Calculated properties

compound, case, theory, remark, shortest Sc–X distance (X = any atom) [angstrom]
extra Sc atom in porous organosilicate glass (SiCOH) with two methyl groups to three Si, "charge state +2, averaged over the lowest-energy site in each cell", DFT (r2SCAN), this method missed its lab check; the glass is a bond-switching model, 2.28